Computed values

Within r2SCAN+rVV10, Lu- and Ta-codoped o-HfO2 (Pca2₁), Lu at 12.5% and Ta at 12.5% of the cation sublattice (stress-free, single Hf24Lu4Ta4O64 special quasirandom structure, collective polarization reversal through the nonpolar tetragonal intermediate) (remark: not checked against measurements) is found to have a polarisation switching barrier of 69.8 meV per formula unit, an end-point energy difference of the switching path (final minus initial) at fixed dopant arrangement of -1.4 meV per formula unit and a P_s along c (ΔP/2) of 54.1 μC/cm2.
polar orthorhombic (Pca21) ZrO2 ((111) film at +2% biaxial strain, uniform polarization reversal through the tetragonal structure) was studied in HSE06 on r2SCAN+rVV10 geometries (remark: not checked against measurements), where its polarisation switching barrier equals 27.6 meV per formula unit.
Within r2SCAN+rVV10, La-doped wurtzite AlN with La on 25% of cation sites, filling adjacent (0001) planes one after another (σ = 0, Al36La12N48 cell, uniform +P → layered hexagonal → −P switching) (remark: not checked against measurements; the saddle didn't fully converge; the band's highest image may be no saddle) is found to have a polarisation switching barrier of 280.6 meV per formula unit.
Within DFT (r2SCAN), polar orthorhombic (Pca21) ZrO2 with Y on 12.5% of the cation sites and Mo on 6.25% of the cation sites (stress-free, one quasi-random Zr26Y4Mo2O64 cell, lowest unconstrained path found for polarization reversal in 32 formula units) (remark: not checked against measurements; the path passes a structure below both polar states; its saddle is one of uniform reversal) is found to have a polarisation switching barrier of 8.2 meV per formula unit.